Formula	System	Method	Remark	Principal value of A(⁶⁹Ga) closest to zero [MHz]	⁶⁹Ga A-tensor eigenvalue of intermediate magnitude [MHz]	⁶⁹Ga A-tensor eigenvalue of largest magnitude [MHz]
wurtzite GaN	cobalt-for-gallium substitution, charge +1, spin 5/2, about C3v symmetry, nucleus: Ga with 4 N at 1.94 to 1.96 Å, 5.2 Å from the atom with the most spin	HSE06	the isotropic part lacks core polarization	-1.58	-1.61	-1.61